Computed values

Ca2RhSnGe [C2/m, #12] was studied in r2SCAN meta-GGA, where its 4d-projected electron count per Rh site in the occupied bands equals 8.5, its centre of gravity of the occupied Rh 4d states with respect to the Fermi energy equals -2.52 eV, its 5s-projected electron count per Sn site in the occupied bands equals 1.6, its centre of gravity of the occupied Sn 5s states with respect to the Fermi energy equals -7.31 eV, its 5p-projected electron count per Sn site in the occupied bands equals 3.7 and its centre of gravity of the occupied Sn 5p states with respect to the Fermi energy equals -1.88 eV.
Within r²SCAN+rVV10, RbHg2TcBr8 [P-1, #2] is found to have a 4p-projected electron count per Rb site in the occupied bands of 6.0, a mean energy of the filled rubidium 4p states measured from the valence band edge of -10.76 eV, a 5d-projected electron count per Hg site in the occupied bands of 10, a mean energy of the filled mercury 5d states measured from the valence band edge of -6.78 eV, a 4d-projected electron count per Tc site in the occupied bands of 5.6 and a mean energy of the filled technetium 4d states measured from the valence band edge of -2.75 eV.
Ce2AtBr5 [Pm, #6] was studied in r²SCAN+U, where its 5d-projected electron count per Ce site in the occupied bands equals 1.6, its 4f-projected electron count per Ce site in the occupied bands equals 1.2, its mean energy of the filled cerium 4f states measured from the valence band edge equals -0.35 eV, its 6p-projected electron count per At site in the occupied bands equals 5.2, its mean energy of the filled astatine 6p states measured from the valence band edge equals -0.95 eV and its 4p-projected electron count per Br site in the occupied bands equals 5.3.
Within r2SCAN meta-GGA, HfZrIr [Pnma, #62] is found to have a 5d-projected electron count per Hf site in the occupied bands of 3.0, a centre of gravity of the occupied Hf 5d states with respect to the Fermi energy of -2.53 eV, a 4d-projected electron count per Zr site in the occupied bands of 3.0, a centre of gravity of the occupied Zr 4d states with respect to the Fermi energy of -2.29 eV, a 5d-projected electron count per Ir site in the occupied bands of 7.9 and a centre of gravity of the occupied Ir 5d states with respect to the Fermi energy of -3.42 eV.
NaMg3Al6Si6O18(BO3)3(OH)4 [R3m] was studied in r2SCAN meta-GGA, where its 2p-projected electron count per B site in the occupied bands equals 1.0, its mean energy of the filled boron 2p states measured from the valence band edge equals -4.35 eV, its 2p-projected electron count per O site in the occupied bands equals 5.2 and its mean energy of the filled oxygen 2p states measured from the valence band edge equals -3.04 eV.
Within r2SCAN meta-GGA, Pt8Ga2As [P4/mmm, #123] is found to have a 5d-projected electron count per Pt site in the occupied bands of 8.9, a centre of gravity of the occupied Pt 5d states with respect to the Fermi energy of -3.41 eV, a 4s-projected electron count per Ga site in the occupied bands of 1.2, a centre of gravity of the occupied Ga 4s states with respect to the Fermi energy of -7.03 eV, a 4p-projected electron count per Ga site in the occupied bands of 2.1 and a centre of gravity of the occupied Ga 4p states with respect to the Fermi energy of -4.95 eV.
Sc2CrRh5B2 [P4/mbm, #127] was studied in r2SCAN meta-GGA, where its 2p-projected electron count per B site in the occupied bands equals 2.5 and its centre of gravity of the occupied B 2p states with respect to the Fermi energy equals -4.52 eV.
Within r²SCAN+U, CuMnSbO6 [P42nm, #102] is found to have a 5p-projected electron count per Sb site in the occupied bands of 1.0, a mean energy of the filled antimony 5p states measured from the valence band edge of -5.13 eV, a 2p-projected electron count per O site in the occupied bands of 5.0 and a mean energy of the filled oxygen 2p states measured from the valence band edge of -3.03 eV.
CsRb3Se2 [Pmc21, #26] was studied in r²SCAN+rVV10, where its 5p-projected electron count per Cs site in the occupied bands equals 5.9, its mean energy of the filled cesium 5p states measured from the valence band edge equals -8.44 eV, its 4p-projected electron count per Rb site in the occupied bands equals 6.0, its mean energy of the filled rubidium 4p states measured from the valence band edge equals -10.95 eV, its 4p-projected electron count per Se site in the occupied bands equals 5.4 and its mean energy of the filled selenium 4p states measured from the valence band edge equals -0.38 eV.
Within r²SCAN+U, K3FeV2O8 [P-3m1] is found to have a 3p-projected electron count per K site in the occupied bands of 6.0, a mean energy of the filled potassium 3p states measured from the valence band edge of -11.31 eV, a 3d-projected electron count per Fe site in the occupied bands of 5.6, a mean energy of the filled iron 3d states measured from the valence band edge of -5.71 eV, a 3d-projected electron count per V site in the occupied bands of 3.0 and a mean energy of the filled vanadium 3d states measured from the valence band edge of -2.91 eV.
C-type AlP3O9 was studied in r2SCAN meta-GGA, where its 3p-projected electron count per Al site in the occupied bands equals 0.8, its mean energy of the filled aluminum 3p states measured from the valence band edge equals -5.45 eV, its 3p-projected electron count per P site in the occupied bands equals 1.1, its mean energy of the filled phosphorus 3p states measured from the valence band edge equals -5.93 eV, its 2p-projected electron count per O site in the occupied bands equals 5.1 and its mean energy of the filled oxygen 2p states measured from the valence band edge equals -3.01 eV.
C15H14N4O [P-1] was studied in r²SCAN+rVV10, where its 2p-projected electron count per N site in the occupied bands equals 3.6 and its mean energy of the filled nitrogen 2p states measured from the valence band edge equals -4.80 eV.